Simulation summary

Within G0W0@r²SCAN, B1 MnO (start: r²SCAN) is found to have a band gap by G0W0 from r2SCAN of 2.84 eV, a least direct gap within one spin by G0W0 from r2SCAN of 3.35 eV, a splitting of the conduction edge between the spins by G0W0 from r2SCAN of 0.00 eV and a splitting of the valence edge between the spins by G0W0 from r2SCAN of 0.00 eV. Experimentally, it has a band gap of 3.6 eV (manganosite).